formula & system & method & remark & quadrupole coupling C_Q of ¹⁷O [MHz] & field-gradient asymmetry η \\
\hline
a-InGaZnO4 & O atom (of a hydroxyl; neighbours Ga at 1.95 Å (which has 4 O), In at 2.24 Å (6 O), In at 2.57 Å (5 O); H at 0.969 Å; 0.97 Å from the defect) at interstitial H (charge +1; as a hydroxyl; nearest metals Ga at 2.5 Å, In at 2.6 Å, In at 2.8 Å, Zn at 2.8 Å and Ga at 2.8 Å) & r2SCAN meta-GGA & such values missed their lab check; a learned potential made the glass & -5.74 & 0.66 \\